## HfTa3WB5O20 [I41md, tetragonal]
DFT-HSE06 results
density: 8.02 g/cm³
energy above competing phases: 31 meV/atom

## BaNi2Al [C2/m, monoclinic]
DFT-r2SCAN results
density: 4.64 g/cm³
energy above competing phases: 55 meV/atom
cohesive energy: 4.06 eV/atom
states at Fermi level: 0.47 per eV per atom

## Ba3Mn4Hg2As4 [C2/m, monoclinic]
DFT-r2SCAN results
density: 6.75 g/cm³
energy above competing phases: 25 meV/atom
cohesive energy: 3.29 eV/atom
states at Fermi level: 0.29 per eV per atom

## Al2Sn3N4 [P3m1]
r²SCAN+rVV10 results
density: 4.97 g/cm³
energy above competing phases: 68 meV/atom
cohesive energy: 4.81 eV/atom
states at Fermi level: 0.15 per eV per atom

## PbMnZrO5 [C2/m, monoclinic]
r²SCAN+U+rVV10 results
density: 6.71 g/cm³
energy above competing phases: 115 meV/atom

## Au2MoS4 [C2/m, monoclinic]
r²SCAN+rVV10 results
density: 7.22 g/cm³
energy above competing phases: 34 meV/atom
cohesive energy: 4.15 eV/atom

## Ga5Ge2Bi [P21, monoclinic]
DFT-r2SCAN results
density: 6.44 g/cm³
energy above competing phases: 104 meV/atom
cohesive energy: 2.93 eV/atom
states at Fermi level: 0.09 per eV per atom

## Sc4FeSi [I422, tetragonal]
DFT-r2SCAN results
density: 3.63 g/cm³
energy above competing phases: 103 meV/atom
cohesive energy: 4.54 eV/atom
states at Fermi level: 0.80 per eV per atom

## GeV2O7 [C2/c, monoclinic]
r²SCAN+rVV10 results
density: 4.88 g/cm³
energy above competing phases: 22 meV/atom
cohesive energy: 5.69 eV/atom

## Ag2BiGeO5 [P-1]
r²SCAN+rVV10 results
density: 7.10 g/cm³
cohesive energy: 4.05 eV/atom

## Mn2IrPd2Zn [P4/mmm, tetragonal]
DFT-r2SCAN results
density: 11.36 g/cm³
energy above competing phases: 127 meV/atom
cohesive energy: 4.29 eV/atom
states at Fermi level: 0.40 per eV per atom

## CoIn2AlO6 [Amm2]
DFT-r2SCAN results
density: 6.12 g/cm³
energy above competing phases: 74 meV/atom
cohesive energy: 5.03 eV/atom

## Zr3Mo2Co2Si2 [P4/nmm, tetragonal]
DFT-r2SCAN results
density: 7.21 g/cm³
energy above competing phases: 129 meV/atom
cohesive energy: 5.70 eV/atom
states at Fermi level: 0.58 per eV per atom

## NiIn2Sb3 [P2, monoclinic]
r²SCAN+rVV10 results
density: 6.34 g/cm³
energy above competing phases: 46 meV/atom
cohesive energy: 3.28 eV/atom
states at Fermi level: 0.20 per eV per atom

## TiIn [P4/mmm, tetragonal]
DFT-r2SCAN results
density: 6.98 g/cm³
cohesive energy: 3.80 eV/atom
states at Fermi level: 0.376 per eV per atom

## Ba2GeSiP4 [C2, monoclinic]
DFT-r2SCAN results
density: 3.95 g/cm³
energy above competing phases: 105 meV/atom
cohesive energy: 4.01 eV/atom